{"compound": "clean Ir(111)", "system": "surface Ir atom (bonded to 9 Ir, and to Sn of the adsorbate; 0.1 Å above the adsorbate-free surface's top heavy atom) beside reacted SnCl4 (split into Cl3Sn (on Ir) and Cl (on Ir)), surface coverage 0.98 nm⁻²", "method": "r²SCAN ΔSCF on r²SCAN+rVV10 geometries", "remark": "its lab check passed, but had no case like this; other products may be lower", "BE(Ir 4f7/2) relative to the Fermi edge with single-line experimental calibration [eV]": 60.29, "XPS chemical shift of Ir 4f7/2 from the substrate component [eV]": -0.51, "Ir 4f7/2 CLS in the initial-state approximation, relative to the substrate peak [eV]": -0.63, "final-state contribution to the Ir 4f7/2 core-level shift relative to the substrate peak [eV]": 0.12}